GGA-PBEsol gives a neutral lithium-on-arsenic antisite in LiMnAs (space group P4/nmm) (24-atom cell, from the pure elements) a defect formation energy of 3.99 eV.
MACE-MPA-0 (machine-learned potential) gives a neutral O vacancy in KTaO3 (space group Pm-3m) (35-atom cell, from the pure elements) a defect formation energy of 5.15 eV.
revPBE gives a neutral nitrogen monovacancy in Ti$_4$C$_3$N (space group R$\bar{3}$m) (32-atom cell, from the pure elements) (remark: doubtful: it includes the strain energy of another functional's geometry) a defect formation energy of 2.78 eV.
GGA-PBE predicts that a neutral Si vacancy (4-fold site) in Ge3Si3N8 (space group Imm2) (28-atom cell, from the pure elements) has a defect formation energy of 8.52 eV.
SevenNet-l3i5 (machine-learned potential) predicts that a neutral phosphorus-on-aluminum antisite (next to 4 As) in BAl$_3$P$_2$As$_2$ (space group P3m1) (32-atom cell, from the pure elements) has a defect formation energy of 1.51 eV.
r²SCAN gives a neutral oxygen monovacancy (site 5 of 5) in Cd$_2$SiMoO$_7$ (space group Cm) (33-atom cell, from the pure elements) (remark: doubtful: it includes the strain energy of another functional's geometry) a defect formation energy of 4.41 eV.
GGA-PBE gives a neutral phosphorus-on-arsenic antisite in Ga$_4$P$_2$AsSb (space group R3m) (32-atom cell, from the pure elements) (remark: doubtful) a defect formation energy of -0.10 eV.
PET-OMat-S (machine-learned potential) gives a neutral Ga interstitial in Ga3AlP4 (space group Pmm2) (32-atom cell, from the pure elements) a defect formation energy of 3.11 eV.